DFT results

Formula & Symmetry & Case & Method & Result \\
\hline
Zr₂(PO₄)₂(SeO₄) & Pc, monoclinic & - & r2SCAN+rVV10 & crystal density 3.45 g/cc; decomposition energy (negative if stable) -1 meV per atom; cohesive energy of the solid 5.82 eV atom⁻¹ \\
Cr₃AlB₄(110) surface & Pmmm, orthorhombic & - & r2SCAN & E_surf 2.50 J/m2 \\
MnO2 & I4/m & temperature: 700, grain: 20 & Boltzmann equation in r2SCAN+U & mean fractional linewidth ⟨Γ/ω⟩ at T = 700 K from the r2SCAN+U phonon Boltzmann equation 1.29 %; off-diagonal share of the phonon thermal conductivity at 700 K in an r2SCAN+U BTE calculation 2.23 % \\
tavorite vanadium fluorophosphate & - & - & Meep, on r2SCAN+U with the gap of HSE06 & polarization extinction ratio (PER) of the wire grid at 193 nm 12.7 dB; TM transmittance of the wire-grid polarizer at 193 nm 39 % \\
Sn₃Te₄ & R3̄m, rhombohedral & - & optB86b-vdW & crystal density 6.43 g/cc; decomposition energy (negative if stable) 23 meV per atom; density of states at the Fermi energy 0.55 per eV per atom \\
YInN₂ & Pmma, orthorhombic & - & G0W0@r2SCAN & offset of the lowest direct bandgap above the fundamental bandgap in one-shot GW before excitonic corrections 0.05 eV \\
Ta2Te3 & C2/m & - & r2SCAN+rVV10 & shear modulus G 26 GPa; modulus of elasticity in tension 65 GPa \\
ScHfN₂ & R3̄m, rhombohedral & - & Eliashberg theory (on r2SCAN's linear response, with PBEsol's spin-orbit correction) & r2SCAN λ⟨ω²⟩ with spin-orbit correction where applied 979 meV²; logarithmically averaged phonon energy ħω_log 37.6 meV \\
SrNiO3 & Pm-3m & - & r2SCAN & crystal density 5.89 g/cc; decomposition energy (negative if stable) 211 meV per atom; cohesive energy of the solid 4.74 eV atom⁻¹; density of states at the Fermi energy 0.84 per eV per atom \\
MgFeSn₂O₆ & P1, triclinic & - & harmonic phonons in HSE06 (with PBEsol+U's Born charges) & one-dimensional root-mean-square displacement of magnesium at 298 K (HSE06) 0.077 Å; mean vibration frequency ⟨ω⟩ of magnesium atoms at the HSE06 level 299 1/cm \\
AgAlSeS & I212121 & start: r²SCAN, carriers: holes & G0W0@r2SCAN, with spin-orbit coupling where it matters, at 300 K & G0W0 hole density-of-states effective mass 1.54 m0 \\
chalcopyrite GaAlAs2 & I-42d & - & r2SCAN+rVV10 & compression modulus 76 GPa \\